Computed values

r²SCAN+rVV10 run on TlCeTeS [R3m] finished: hole mass (in the ab plane) = 37 m_e
r²SCAN+rVV10 run on C12H16CdK2N12O16 [C2/m] finished: hole mass (at 11° from the normal to the bc plane) = 9.0 m_e, hole mass (along b) = 45 m_e, hole mass (at 11° from c) = 47 m_e
r²SCAN run on K₅IrO₆ [C2/m] finished: hole mass (at 18° from the normal to the ab plane) = 14 m_e, hole mass (along b) = 30 m_e, hole mass (at 18° from a) = 32 m_e
r²SCAN run on LiAg(BF₄)₂ [P3̄m1] finished: hole mass (in the ab plane) = 34 m_e
r²SCAN+U run on K2Co3ScF12 [C2/m] finished: hole mass (along b) = 2.6 m_e
r²SCAN run on SrNpTaO6 [P-31c] finished: hole mass (in the ab plane) = 33 m_e
r²SCAN+rVV10 run on Cs₂Li₂TeSe [P4mm] finished: hole mass (in the ab plane) = 0.87 m_e, hole mass (along c) = 4.2 m_e
r²SCAN run on RbLiB₂Cl₈ [R3̄] finished: hole mass (in the ab plane) = 7.5 m_e, hole mass (along c) = 6.1 m_e
r²SCAN+rVV10 run on C₆H₂CdN₂O₄ [P2₁/c] finished: hole mass (at 17° from the normal to the ab plane) = 1.8 m_e, hole mass (along b) = 4.2 m_e, hole mass (at 17° from a) = 4.4 m_e
r²SCAN+rVV10 run on Cs3RbBr4 [Cmmm] finished: hole mass (along a) = 2.6 m_e, hole mass (along b) = 2.7 m_e, hole mass (along c) = 2.8 m_e
r²SCAN+U run on SrCoNpO₅ [C2/c] finished: hole mass (at 14° from [101]) = 3.4 m_e, hole mass (across that direction) = 3.0 m_e
r²SCAN+rVV10 run on caoxite (CaC₂O₄·3H₂O) finished: hole mass (at 13° from [01−1]) = 12 m_e, hole mass (at 19° from [011]) = 28 m_e